Calculated properties

Calculations on orthorhombic Ni<sub>4</sub>BaAs<sub>2</sub> (#65) with r²SCAN yield a reflectance at 450 nm of 47 %, a reflectance at 550 nm of 54 %, a reflectance at 633 nm of 55 % and a reflectance at 650 nm of 55 %.

With r²SCAN, we obtain for tetragonal CuPd<sub>14</sub>Mo (#123) a reflectance at 450 nm of 66 %, a reflectance at 550 nm of 70 %, a reflectance at 633 nm of 74 % and a reflectance at 650 nm of 75 %.